Computed values

gaseous SeCl(OMe)⁻, doublet, anion of: chloro(methoxo)selenium by ωB97X-D3(BJ) → Se–Cl interatomic distance 2.628 Å, Se–O interatomic distance 1.871 Å, θ_Cl-Se-O 164 degrees